Compound & Symmetry & Method & Remark & Average electron effective mass [m0] \\
\hline
K2CdSiS4 & C2 & DFT-r2SCAN & - & 0.38 \\
BaZrN2 & I-42d & DFT-r2SCAN & - & 0.88 \\
SrMgF4 & I41/a & DFT-PBEsol & - & 0.52 \\
CaZn3O4 & R-3m & DFT-PBEsol & - & 0.24 \\
Sc4Ga3N7 & R-3m & DFT-PBEsol & - & 0.29 \\
Sr2CdC3N6 & C2/m & DFT-PBEsol & - & 0.77 \\
LuInS2 & R3m & N12 & - & 0.39 \\
Ag2CdSiSSe3 & Cm & TASK & - & 0.20 \\
CaMgPH & P4/nmm & DFT-r2SCAN & - & 0.41 \\
ordered Cd0.5Hg0.25Zn0.25Te & P-4m2 & DFT-PBEsol & - & 0.03 \\
Li4AgAu3Se4 & C2/m & DFT-r2SCAN & doubtful: it relaxed to a cell whose proportions differ from the given one's by over 8% & 0.32 \\
Ba2CaSrTaNbO9 & P3m1 & DFT-r2SCAN & doubtful & 0.98 \\
In2SSe2 & Cm & TM & - & 0.13 \\
LuInB2O6 & R-3 & DFT-r2SCAN & - & 0.55 \\
ordered MgAl0.5In1.5O4 & R-3m & DFT-r2SCAN & - & 0.30 \\
Sr2TeCl2 & P-3m1 & GLLB-SC & - & 0.52 \\
ZnGa2SeS3 & Cm & r2SCAN+D4 & - & 0.21 \\
LuSnSbTe4 & R3m & rVV10 & - & 0.19 \\
KNaCdSnS4 & I-4 & DFT-PBEsol & - & 0.28 \\
AlPTe3Se & P1 & DFT-r2SCAN & - & 0.50 \\
Fr4SeS5 & Cm & DFT-PBEsol & - & 0.61 \\
BaLu2Se4 & Fd-3m & DFT-PBEsol & - & 0.48 \\
SrZrF6 & Fm-3m & HLE17 & doubtful & 6.75 \\
Ge2Bi2S5 & P-3m1 & r2SCAN+rVV10 & - & 0.23 \\
Ba2CuAgO8 & P1 & DFT-r2SCAN & doubtful: two programs disagree under PBEsol & 2.38 \\
Sn2HfSiO8 & Cmmm & DFT-r2SCAN & - & 0.32 \\
GdY3O4F4 & Cm & DFT-HSE06 & doubtful & 1.24 \\
ordered ZnS0.25Se0.25Te0.5 & Amm2 & DFT-PBEsol & - & 0.11 \\
SrPb2O2I2 & C2/m & vdW-DF-cx & - & 0.44 \\
ordered Sn0.25Ge0.75S2 & C2 & DFT (LDA) & doubtful: it relaxed to a cell whose proportions differ from the given one's by over 8% & 0.34 \\
Zr2CN4 & P-3m1 & DFT-r2SCAN & - & 0.73 \\
MgBeZn2O4 & I-42m & MS0 & - & 0.31 \\